{"compound": "atomic Cl adsorbed on Co/Si-terminated CoSi2(110)", "method": "detailed balance with unit sticking on RPBE//rev-vdW-DF2", "remark": "the same calculation in rev-vdW-DF2 missed its lab check on binding energies", "lg(k_des/s⁻¹) at T = 200 °C": -16.1, "lg(k_des/s⁻¹) at T = 300 °C": -10.8, "lg(k_des/s⁻¹) at T = 400 °C": -7.1}
{"compound": "CH₃CH(CH₃)NCCH₂ adsorbed on the (111) facet of NiSi₂ with Si as the terminating layer", "method": "detailed balance with unit sticking on r2SCAN+rVV10//rev-vdW-DF2", "remark": "the same calculation in rev-vdW-DF2 missed its lab check on binding energies", "lg(k_des/s⁻¹) at T = 200 °C": -6.4, "lg(k_des/s⁻¹) at T = 300 °C": -1.9, "lg(k_des/s⁻¹) at T = 400 °C": 1.2}
{"compound": "SiHBr₃ adsorbed on the (101̄2) facet of NbSi₂ with Si as the terminating layer", "method": "detailed balance with unit sticking on optB88-vdW//rev-vdW-DF2", "remark": "the same calculation in rev-vdW-DF2 missed its lab check on binding energies; some starts fell apart, so it may be short-lived", "lg(k_des/s⁻¹) at T = 200 °C": 11.2, "lg(k_des/s⁻¹) at T = 300 °C": 12.1, "lg(k_des/s⁻¹) at T = 400 °C": 12.7}
{"compound": "MoO₂I adsorbed on the (110) facet of Mo₃Si with Si as the terminating layer", "method": "detailed balance with unit sticking on r2SCAN+rVV10//rev-vdW-DF2", "remark": "the same calculation in rev-vdW-DF2 missed its lab check on binding energies", "lg(k_des/s⁻¹) at T = 200 °C": -32.3, "lg(k_des/s⁻¹) at T = 300 °C": -23.3, "lg(k_des/s⁻¹) at T = 400 °C": -17.1}
{"compound": "CH₃NC(CH₃)NCH₂/Ru(101̄5)", "method": "detailed balance with unit sticking on r2SCAN+rVV10//rev-vdW-DF2", "remark": "the same calculation in rev-vdW-DF2 missed its lab check on binding energies", "lg(k_des/s⁻¹) at T = 200 °C": -24.5, "lg(k_des/s⁻¹) at T = 300 °C": -17.0, "lg(k_des/s⁻¹) at T = 400 °C": -11.7}
{"compound": "SiH₂Cl₂/Mo(111)", "method": "detailed balance with unit sticking on rev-vdW-DF2", "remark": "this method missed its lab check on binding energies; some starts fell apart, so it may be short-lived", "lg(k_des/s⁻¹) at T = 200 °C": -4.8, "lg(k_des/s⁻¹) at T = 300 °C": -1.1, "lg(k_des/s⁻¹) at T = 400 °C": 1.4}
{"compound": "cyclo[CH(SiH3)CHCHCHCH] adsorbed on Ni-terminated δ-Ni2Si(100) (axes b < a < c)", "method": "detailed balance with unit sticking on RPBE//rev-vdW-DF2", "remark": "the same calculation in rev-vdW-DF2 missed its lab check on binding energies", "lg(k_des/s⁻¹) at T = 200 °C": 2.8, "lg(k_des/s⁻¹) at T = 300 °C": 5.7, "lg(k_des/s⁻¹) at T = 400 °C": 7.7}
{"compound": "AlCpCl2 adsorbed on Al-terminated RuAl(100)", "method": "detailed balance with unit sticking on r2SCAN+rVV10//rev-vdW-DF2", "remark": "the same calculation in rev-vdW-DF2 missed its lab check on binding energies", "lg(k_des/s⁻¹) at T = 200 °C": -7.4, "lg(k_des/s⁻¹) at T = 300 °C": -3.0, "lg(k_des/s⁻¹) at T = 400 °C": 0.0}
{"compound": "SiCl₂F₂ adsorbed on the (110) facet of Mo₅Si₃ with Si as the terminating layer", "method": "detailed balance with unit sticking on rev-vdW-DF2", "remark": "this method missed its lab check on binding energies", "lg(k_des/s⁻¹) at T = 200 °C": 13.0, "lg(k_des/s⁻¹) at T = 300 °C": 13.5, "lg(k_des/s⁻¹) at T = 400 °C": 13.7}
{"compound": "CH₄* on the Mo/N-terminated β-Mo₂N(001) surface", "method": "detailed balance with unit sticking on optB88-vdW//rev-vdW-DF2", "remark": "the same calculation in rev-vdW-DF2 missed its lab check on binding energies", "lg(k_des/s⁻¹) at T = 200 °C": 11.2, "lg(k_des/s⁻¹) at T = 300 °C": 11.5, "lg(k_des/s⁻¹) at T = 400 °C": 11.7}
{"compound": "Al(N(CH₃)₂)3 surface species on the Al-terminated (110) facet of Al₃Ti", "method": "detailed balance with unit sticking on rev-vdW-DF2", "remark": "this method missed its lab check on binding energies", "lg(k_des/s⁻¹) at T = 200 °C": -8.0, "lg(k_des/s⁻¹) at T = 300 °C": -3.2, "lg(k_des/s⁻¹) at T = 400 °C": 0.2}
{"compound": "AlH2(iPr-amd) adsorbed on Co(0001)", "system": "iPr-amd: N,N'-diisopropylacetamidinate", "method": "detailed balance with unit sticking on optB88-vdW//rev-vdW-DF2", "remark": "the same calculation in rev-vdW-DF2 missed its lab check on binding energies", "lg(k_des/s⁻¹) at T = 200 °C": -2.7, "lg(k_des/s⁻¹) at T = 300 °C": 1.2, "lg(k_des/s⁻¹) at T = 400 °C": 4.0}
{"compound": "cyclic C(CHCH₃)CHCHCHCH adsorbed on the Rh(211) surface", "method": "detailed balance with unit sticking on rev-vdW-DF2", "remark": "this method missed its lab check on binding energies", "lg(k_des/s⁻¹) at T = 200 °C": -20.0, "lg(k_des/s⁻¹) at T = 300 °C": -13.2, "lg(k_des/s⁻¹) at T = 400 °C": -8.5}
{"compound": "AlH₂(CH₃) adsorbed on the (110) facet of Al₃Ta with Al as the terminating layer", "method": "detailed balance with unit sticking on RPBE//rev-vdW-DF2", "remark": "the same calculation in rev-vdW-DF2 missed its lab check on binding energies", "lg(k_des/s⁻¹) at T = 200 °C": 0.4, "lg(k_des/s⁻¹) at T = 300 °C": 3.4, "lg(k_des/s⁻¹) at T = 400 °C": 5.5}
{"compound": "C2H4 adsorbed on Si-terminated ZrSi2(021) (axes c < a < b)", "method": "detailed balance with unit sticking on rev-vdW-DF2", "remark": "this method missed its lab check on binding energies", "lg(k_des/s⁻¹) at T = 200 °C": 4.1, "lg(k_des/s⁻¹) at T = 300 °C": 6.3, "lg(k_des/s⁻¹) at T = 400 °C": 7.8}
{"compound": "surface-bound MoOI₃ on silicon-terminated tetragonal MoSi₂(112)", "method": "detailed balance with unit sticking on optB88-vdW//rev-vdW-DF2", "remark": "the same calculation in rev-vdW-DF2 missed its lab check on binding energies; some starts fell apart, so it may be short-lived", "lg(k_des/s⁻¹) at T = 200 °C": -21.8, "lg(k_des/s⁻¹) at T = 300 °C": -14.7, "lg(k_des/s⁻¹) at T = 400 °C": -9.7}
{"compound": "Ir(EtCp)(CO)2 adsorbed on Ir(111)", "method": "detailed balance with unit sticking on RPBE//rev-vdW-DF2", "remark": "the same calculation in rev-vdW-DF2 missed its lab check on binding energies", "lg(k_des/s⁻¹) at T = 200 °C": 7.8, "lg(k_des/s⁻¹) at T = 300 °C": 9.8, "lg(k_des/s⁻¹) at T = 400 °C": 11.2}
{"compound": "SiCl3N(CH3)2 adsorbed on Si-terminated tetragonal WSi2(112)", "method": "detailed balance with unit sticking on rev-vdW-DF2", "remark": "this method missed its lab check on binding energies", "lg(k_des/s⁻¹) at T = 200 °C": 9.0, "lg(k_des/s⁻¹) at T = 300 °C": 10.6, "lg(k_des/s⁻¹) at T = 400 °C": 11.7}
{"compound": "CH₃NCH₂/ScSi(010) (Sc/Si-terminated, axis convention c < a < b)", "method": "detailed balance with unit sticking on RPBE//rev-vdW-DF2", "remark": "the same calculation in rev-vdW-DF2 missed its lab check on binding energies; the program warned about an electronic state", "lg(k_des/s⁻¹) at T = 200 °C": 5.5, "lg(k_des/s⁻¹) at T = 300 °C": 7.5, "lg(k_des/s⁻¹) at T = 400 °C": 8.8}
{"compound": "AlCl3 adsorbed on Al-terminated γ-TiAl(110)", "method": "detailed balance with unit sticking on r2SCAN+rVV10//rev-vdW-DF2", "remark": "the same calculation in rev-vdW-DF2 missed its lab check on binding energies; the slab's lower magnetic state isn't used", "lg(k_des/s⁻¹) at T = 200 °C": -5.4, "lg(k_des/s⁻¹) at T = 300 °C": -1.6, "lg(k_des/s⁻¹) at T = 400 °C": 1.0}
{"compound": "cyclo[C(CH2CH3)CH2CH2CH2CH] adsorbed on Ni/Si-terminated NiSi(010) (axes b < a < c)", "method": "detailed balance with unit sticking on optB88-vdW//rev-vdW-DF2", "remark": "the same calculation in rev-vdW-DF2 missed its lab check on binding energies", "lg(k_des/s⁻¹) at T = 200 °C": -1.5, "lg(k_des/s⁻¹) at T = 300 °C": 2.0, "lg(k_des/s⁻¹) at T = 400 °C": 4.5}
{"compound": "AlH(CH₃)₂ adsorbed on Al-terminated theta-CuAl₂(001)", "method": "detailed balance with unit sticking on rev-vdW-DF2", "remark": "this method missed its lab check on binding energies", "lg(k_des/s⁻¹) at T = 200 °C": 1.5, "lg(k_des/s⁻¹) at T = 300 °C": 4.2, "lg(k_des/s⁻¹) at T = 400 °C": 6.0}
{"compound": "RhCl(CO)₂ adsorbed on Si-terminated MnP-type RhSi(011) (axes b < a < c)", "method": "detailed balance with unit sticking on rev-vdW-DF2", "remark": "this method missed its lab check on binding energies", "lg(k_des/s⁻¹) at T = 200 °C": -18.5, "lg(k_des/s⁻¹) at T = 300 °C": -12.1, "lg(k_des/s⁻¹) at T = 400 °C": -7.7}
{"compound": "AlHCl2 adsorbed on Al/Co-terminated CoAl(110)", "method": "detailed balance with unit sticking on r2SCAN+rVV10//rev-vdW-DF2", "remark": "the same calculation in rev-vdW-DF2 missed its lab check on binding energies; the slab's lower magnetic state isn't used", "lg(k_des/s⁻¹) at T = 200 °C": -15.3, "lg(k_des/s⁻¹) at T = 300 °C": -9.8, "lg(k_des/s⁻¹) at T = 400 °C": -6.0}
{"compound": "SiBr₄ adsorbed on the (101̄2) facet of TaSi₂ with Si as the terminating layer", "method": "detailed balance with unit sticking on optB88-vdW//rev-vdW-DF2", "remark": "the same calculation in rev-vdW-DF2 missed its lab check on binding energies", "lg(k_des/s⁻¹) at T = 200 °C": 10.4, "lg(k_des/s⁻¹) at T = 300 °C": 11.4, "lg(k_des/s⁻¹) at T = 400 °C": 12.1}
{"compound": "AlHF₂ adsorbate on the Al/Rh-terminated RhAl(110) facet", "method": "detailed balance with unit sticking on optB88-vdW//rev-vdW-DF2", "remark": "the same calculation in rev-vdW-DF2 missed its lab check on binding energies", "lg(k_des/s⁻¹) at T = 200 °C": -9.7, "lg(k_des/s⁻¹) at T = 300 °C": -5.1, "lg(k_des/s⁻¹) at T = 400 °C": -1.9}
{"compound": "Al(C2H5)3 adsorbed on Al/Ir-terminated IrAl(110)", "method": "detailed balance with unit sticking on rev-vdW-DF2", "remark": "this method missed its lab check on binding energies; a bond is so stretched that an adsorbate may be little more than its pieces; some starts fell apart, so it may be short-lived", "lg(k_des/s⁻¹) at T = 200 °C": -2.4, "lg(k_des/s⁻¹) at T = 300 °C": 1.3, "lg(k_des/s⁻¹) at T = 400 °C": 3.8}
{"compound": "WBr₄/W(110)", "method": "detailed balance with unit sticking on rev-vdW-DF2", "remark": "this method missed its lab check on binding energies; some starts fell apart, so it may be short-lived", "lg(k_des/s⁻¹) at T = 200 °C": -43.3, "lg(k_des/s⁻¹) at T = 300 °C": -32.6, "lg(k_des/s⁻¹) at T = 400 °C": -25.1}
{"compound": "CH₃/Ni(111)", "method": "detailed balance with unit sticking on r2SCAN+rVV10//rev-vdW-DF2", "remark": "the same calculation in rev-vdW-DF2 missed its lab check on binding energies", "lg(k_des/s⁻¹) at T = 200 °C": -5.6, "lg(k_des/s⁻¹) at T = 300 °C": -1.8, "lg(k_des/s⁻¹) at T = 400 °C": 0.9}
{"compound": "HF adsorbed on Si-terminated C49-TiSi2(021) (axes a < c < b)", "method": "detailed balance with unit sticking on optB88-vdW//rev-vdW-DF2", "remark": "the same calculation in rev-vdW-DF2 missed its lab check on binding energies", "lg(k_des/s⁻¹) at T = 200 °C": 11.5, "lg(k_des/s⁻¹) at T = 300 °C": 11.9, "lg(k_des/s⁻¹) at T = 400 °C": 12.1}
{"compound": "ScBr₃ adsorbate on the Al/Sc-terminated Al₃Sc(111) facet", "method": "detailed balance with unit sticking on RPBE//rev-vdW-DF2", "remark": "the same calculation in rev-vdW-DF2 missed its lab check on binding energies", "lg(k_des/s⁻¹) at T = 200 °C": -2.5, "lg(k_des/s⁻¹) at T = 300 °C": 0.9, "lg(k_des/s⁻¹) at T = 400 °C": 3.3}
{"compound": "C2H2 adsorbed on Si/Ti-terminated Ti5Si3(0001)", "method": "detailed balance with unit sticking on rev-vdW-DF2", "remark": "this method missed its lab check on binding energies; the program warned about an electronic state", "lg(k_des/s⁻¹) at T = 200 °C": -28.9, "lg(k_des/s⁻¹) at T = 300 °C": -20.9, "lg(k_des/s⁻¹) at T = 400 °C": -15.2}